Calculations on the reaction Rh(C2H4)(Cp)* → Rh(Cp)* + C2H4* on Rh(111) with harmonic transition-state theory on r2SCAN+rVV10//rev-vdW-DF2 (remark: the same calculation in rev-vdW-DF2 missed its lab check on barriers; the slab's lower magnetic state isn't used) yield a log10 of the forward rate constant in s⁻¹ (200 °C) of 8.7, a log10 of the forward rate constant in s⁻¹ (300 °C) of 9.4, a log10 of the forward rate constant in s⁻¹ (400 °C) of 9.8 and a log10 of the backward rate constant in s⁻¹ (300 °C, per site at unit coverages) of 8.1. Calculations on the reaction C2H2* → CHC* + H* on Al/Co-terminated CoAl(110) with optB88-vdW//rev-vdW-DF2 (remark: not checked against measurements) yield a reaction energy (each species adsorbed separately) of 0.25 eV. Calculations on orthorhombic Ni2Si (r²SCAN geometry, b < a < c setting) with r²SCAN yield a product ρλ of resistivity and mean free path (constant mean free path, along a) of 10.6 ×10⁻¹⁶ Ω m², a product ρλ of resistivity and mean free path (constant mean free path, along b) of 11.5 ×10⁻¹⁶ Ω m², a product ρλ of resistivity and mean free path (constant mean free path, along c) of 12.4 ×10⁻¹⁶ Ω m² and a product ρλ of resistivity and mean free path (constant mean free path, from the conductivity's mean over directions) of 11.5 ×10⁻¹⁶ Ω m². With r2SCAN-D4//ωB97X-D3(BJ), we obtain for the gas-phase dissociative ionization e⁻ + Fe(dmbd) → Fe + dmbd⁺ + 2 e⁻ (dmbd: 2,3-dimethylbutadiene) (remark: not checked against measurements) a thermochemical threshold energy at 0 K of 9.71 eV. With HSE06 on r2SCAN+rVV10 geometries, we obtain for a free-standing (101) film of 4 cation layers cut from polar orthorhombic (Pca21) Hf0.5Zr0.5O2 (polar axis c, Hf and Zr in alternate planes, bare) (remark: not checked against measurements; includes the effect of the field from its faces' net charge) an excess energy per surface area (mean of both faces, relative to the crystal) of 1.690 J/m² and an energy relative to the bulk monoclinic (P21/c) phase of 1037.2 meV per cation. Calculations on the hcp Re(0001) / fcc Cu(111) junction (listed from the bottom up, matched at 13:16 surface cells, strained by up to 0.8%, each crystal's close-packed rows turned from the last one's by 14°) with r²SCAN (remark: an idealized interface) yield a net Bader charge per area of the lower Re of 0.5 e/nm² and a net Bader charge per area of the upper Cu of -0.5 e/nm². With r2SCAN+rVV10, we obtain for the polar Pca2₁ phase of HfO2 with 3.12 cat.% Y and 3.12 cat.% Ta (zero stress, single Hf30YTaO64 SQS cell, homogeneous polarization switching with polar and spacer layers interchanged) (remark: another path to the same state is lower) a volume per cation site (at the transition state) of 35.31 Å³ and a theoretical band gap (at the transition state) of 4.7 eV. Calculations on an O atom (bonded to 3 In and 1 Ga at 2.11 to 2.31 Å) in amorphous In-Ga oxide (In:Ga = 1:2) (defect-free, quenched sample 2) with r2SCAN with semicore states (remark: such values missed their lab check; a learned potential made the glass) yield a quadrupole coupling C_Q of ¹⁷O of -2.27 MHz. With HSE06 ΔSCF on r2SCAN geometries, we obtain for an In atom (neighbours O at 2.08, 2.13, 2.15, 2.18 and 2.20 Å; nearest metal In at 3.25 Å; 2.57 Å from the defect) at interstitial H (charge +1; as a hydroxyl; nearest metals In at 2.6 Å, In at 2.6 Å, In at 2.7 Å, In at 3.1 Å and In at 3.3 Å) in glassy In2O3 (remark: not checked against measurements; a learned potential made the glass; without the cell's charged background, about 0.2 eV higher per unit of positive charge) a core-level In 3d binding-energy shift (relative to its element's mean in the defect-free film) of 0.12 eV. With r²SCAN, we obtain for a free-standing 1.63 nm diameter [110] nanowire of CoSi2 (Fm-3m) (63 atoms per repeat, as Co21Si42) (remark: not checked against measurements) an excess energy over the bulk crystal (0 K) of 0.384 eV/atom and an excess energy per nominal surface area (0 K) of 2.01 J/m². Calculations on the splitting of Ta((CH3)3CN)(NH2) into Ta(NH2) and (CH3)3CN (all species adsorbed) on nitrogen-terminated epsilon-TaN(10-11) with rev-vdW-DF2 (remark: this method missed its lab check) yield an activation barrier from the adsorbed reactant of 1.15 eV. Calculations on the gas-phase dissociative ionization e⁻ + Ga(EtCp)Me → GaMe⁺ + EtCp + 2 e⁻ with r2SCAN-D4//ωB97X-D3(BJ) (remark: not checked against measurements) yield a thermochemical threshold energy at 0 K of 9.01 eV. Calculations on the SiH3SiHSiH3* ⟶ SiH3SiH* + SiH3* dissociation on the mixed Ru/Si-terminated (110) facet of RuSi (CsCl type) with harmonic transition-state theory on rev-vdW-DF2 (remark: this method missed its lab check on barriers; a bond is so stretched that an adsorbate may be little more than its pieces; the surface itself rearranges; only an estimate, as no saddle converged) yield a log10 of the forward rate constant in s⁻¹ (200 °C) of 5.7, a log10 of the forward rate constant in s⁻¹ (300 °C) of 6.9, a log10 of the forward rate constant in s⁻¹ (400 °C) of 7.7 and a log10 of the backward rate constant in s⁻¹ (300 °C, per site at unit coverages) of 6.2. With r2SCAN + Boltzmann transport with a constant mean free path, we obtain for Hg2AsF6 (C2/m) (r2SCAN structure, axes a < c < b) (remark: not checked against measurements; without dispersion, so weakly bound layers or chains may lie too far apart) a transverse orbital magnetoresistance Δρ/ρ (averaged over three axes, with field times mean free path at 100 T nm) of 0.22 %, a transverse orbital magnetoresistance Δρ/ρ (averaged over three axes, with field times mean free path at 1000 T nm) of 22 %, a longitudinal orbital magnetoresistance Δρ/ρ (averaged over three axes, with field times mean free path at 100 T nm) of 0.009 % and a longitudinal orbital magnetoresistance Δρ/ρ (averaged over three axes, with field times mean free path at 1000 T nm) of 0.51 %. With r2SCAN + T-matrix and Boltzmann transport, we obtain for Zn on the Sn site in rutile SnO2 (defects of charge -2 at 1×10²⁰ cm⁻³, no scattering by free electrons or holes, mean over crystal directions) (remark: this method missed its lab check on dopants that give free carriers; the defect's scattering is probably a little low; the change in the bonds probably reaches beyond the atoms calculated) a reduction of the lattice thermal conductivity at 300 K of 17 % and an added thermal resistivity at 300 K of 4.3 m K/kW. With HSE06 on r2SCAN+rVV10 geometries, we obtain for the (11-20) 180° domain wall in wurtzite GaN (armchair inversion domain boundary, -2% biaxial strain perpendicular to the c axis) (remark: not checked against measurements; small changes of the gap are unreliable) a theoretical band gap (of a single domain, on the supercell's k-mesh) of 3.3 eV, a theoretical band gap (with the walls, on the supercell's k-mesh) of 3.4 eV, a valence band edge relative to a single domain's of -0.03 eV and a conduction band edge relative to a single domain's of 0.07 eV.